Computed values

| formula | space group | case | theory | remark | result |
|---|---|---|---|---|---|
| NiMg5O6 | C2/m | - | r2SCAN+U | without LO-TO splitting | top zone-centre optical mode 579 cm⁻¹ |
| NaInTe2 | I4/mcm | - | r2SCAN+rVV10 and r2SCAN | - | Fröhlich coupling constant α for electrons 1.01; polaron binding energy E_pol (electron) 17 meV; e⁻ polaron eff. mass 0.29 m_e; dimensionless Fröhlich hole–phonon coupling constant 1.56; hole-polaron binding energy E_b 25 meV; polaron-renormalised hole mass 0.72 m_e |
| half-Heusler HfRhAs | F-43m | - | r2SCAN meta-GGA | - | mean ε_∞ 15.92 |
| Nb4Li2O11 | C2/m | - | r2SCAN and r2SCAN+rVV10 | has imaginary modes | high-frequency dielectric constant 3.92; refraction index 1.98; birefringence δ 0.199; below-bandgap Fresnel reflectance 0.108; electronic polarisability 26.2 Å³ per formula unit; ω_LO,max 1029 cm⁻¹ |
| Hg5Se4S | R3m | - | r2SCAN+rVV10 | may be too low, without LO-TO splitting | maximum phonon frequency 257 cm⁻¹ |
| InSeF | C2/m | - | r2SCAN + SOC | - | S_undoped(900 K) with DOS scattering -774 μV/K |
| MnVP4O14 | P1 | - | r2SCAN+U and HSE06 | signs depend on the cell's orientation | piezoelectric modulus e31 -0.22 C m⁻²; piezoelectric modulus e32 -0.09 C m⁻²; piezoelectric modulus e33 -0.06 C m⁻²; piezoelectric modulus e34 0.01 C m⁻²; piezoelectric modulus e35 0.09 C m⁻²; piezoelectric modulus e36 -0.02 C m⁻² |
| BaBeSiO4 | Cm | - | r2SCAN meta-GGA | - | nearest-neighbour Be–O distance 1.62 angstrom; nearest-neighbour Si–O distance 1.62 angstrom; nearest-neighbour Ba–O distance 2.68 angstrom |
| B2 MnV | - | - | r2SCAN meta-GGA | - | pressure dependence ∂ν_i/∂P of the highest-frequency vibration 3.0 cm-1/GPa; Grüneisen parameter of the highest-frequency mode 1.06; minimum mode Grüneisen parameter γ_min (ω ≥ 50 cm-1) 1.06; B_0 90 GPa |
| BaLa3Ti4O12 | P1 | - | r2SCAN+U | - | gravimetric heat capacity at constant volume (298 K) 0.431 J/(g K) |
| TbNaGeO4 | Pnma | - | r2SCAN meta-GGA | - | u_rms(Ge) along a at 298 K 0.068 angstrom; RMS atomic displacement (Ge, b axis, 298 K) 0.076 angstrom; root mean square atomic displacement (Ge, ∥ c, 298 K) 0.068 angstrom; u_rms(O) along a at 298 K 0.089 angstrom; RMS atomic displacement (O, b axis, 298 K) 0.094 angstrom; root mean square atomic displacement (O, ∥ c, 298 K) 0.087 angstrom |
| Sr2BiNiO6 | I4/m | at 300 K | r2SCAN+U | - | a-axis κ_ph within one 100 nm crystallite 1.8 W/(m K); lattice thermal conductivity along the b axis within a single 100 nm grain 1.8 W/(m K); κ_L along c in a single 100 nm grain 2.2 W/(m K) |
| Ti3Sr4O10 | I4/mmm | hole-type charge carriers | r2SCAN + SOC | - | Seebeck coefficient α for a doping density of 1e+18/cm³ at 300 K 689 μV/K; Seebeck coefficient α for a doping density of 1e+19/cm³ at 300 K 492 μV/K; Seebeck coefficient α for a doping density of 1e+20/cm³ at 300 K 304 μV/K; Seebeck coefficient α for a doping density of 1e+21/cm³ at 300 K 154 μV/K |
| MnTlAs3S6 | P31c | at a temperature of 300 K | r2SCAN meta-GGA | - | median phonon mean free path for heat conduction 5.5 nm; median heat-carrier speed 1.5 km/s; κ-weighted median phonon relaxation time 3.0 ps |
| ordered Hf0.875Zr0.125O2 | P-1 | - | r2SCAN meta-GGA | - | mean energy of the longitudinal polar phonons 80 meV |
| grumiplucite (HgBi2S4) | - | n-type carriers | r2SCAN + SOC | The undoped crystal's own electrons and holes change the coefficient by 10 μV/K or more up to 10¹⁸ per cm³ at 900 K, and the second set's often at heavier doping and lower temperature too. Those values hang on the gap, and on giving electrons and holes the same relaxation time. r2SCAN usually makes a gap too narrow. HSE06 gives these bands a gap of 1.35 eV | highest power factor normalised by the relaxation time at 300 K with a Seebeck coefficient of magnitude no less than 100 microvolts per K 2.5 ×10¹⁰ W/(m K² s) |
| Ge3SiO8 | P3221 | - | r2SCAN meta-GGA | - | Ge-projected ⟨ω_ph⟩ 303 cm⁻¹; Si-projected ⟨ω_ph⟩ 592 cm⁻¹; O-projected ⟨ω_ph⟩ 507 cm⁻¹ |
| Ir2TiSr6O12 | C2/m | - | r2SCAN meta-GGA | has imaginary modes; without LO-TO splitting | top zone-centre optical mode 827 cm⁻¹ |
| Au3CsSe2 | P-3m1 | - | r2SCAN+rVV10 and r2SCAN | - | frequency of the most intense IR-active phonon 209 cm⁻¹; intensity of the strongest infrared line 90.0 km/mol; infrared intensity sum 166 km/mol; ω_LO,max 245 cm⁻¹ |
| LaKS2 | R-3m | at a temperature of 300 K | r2SCAN+rVV10 | - | median speed of the phonons responsible for heat conduction along the easiest heat-flow direction 1.8 km/s; τ_median of heat carriers along the axis of largest κ 8.9 ps |
| CdSiN2 | I-42d | - | r2SCAN meta-GGA | - | gravimetric heat capacity at constant volume (298 K) 0.390 J/(g K) |
| Mo2Ca2Sr3BaO12 | R3m | - | r2SCAN meta-GGA | signs depend on the cell's orientation | second harmonic generation (SHG) coefficient d33 -2.34 pm/V; second harmonic generation (SHG) coefficient d22 -0.42 pm/V; second harmonic generation (SHG) coefficient d31 0.21 pm/V |
| MgAl2SiN4 | I-42m | electrons | r2SCAN + SOC | - | Seebeck coefficient α for a doping density of 1e+18/cm³ at 300 K -376 μV/K; Seebeck coefficient α for a doping density of 1e+19/cm³ at 300 K -188 μV/K; Seebeck coefficient α for a doping density of 1e+20/cm³ at 300 K -56 μV/K |
| SrRb2P2O7 | C2/c | hole-type charge carriers | HSE06 + SOC | The holes are so heavy that they may hop rather than move in bands, which the calculation assumes | Seebeck coefficient α for a doping density of 1e+18/cm³ at 300 K 705 μV/K; Seebeck coefficient α for a doping density of 1e+19/cm³ at 300 K 506 μV/K; Seebeck coefficient α for a doping density of 1e+20/cm³ at 300 K 311 μV/K; Seebeck coefficient α for a doping density of 1e+21/cm³ at 300 K 136 μV/K |